DFT results

We ran SevenNet-0 (machine-learned potential) on HfGeSi2O8 in I-4m2 (+1% equibiaxial strain in (110)) and found that its atomic volume is 10 Å3/atom.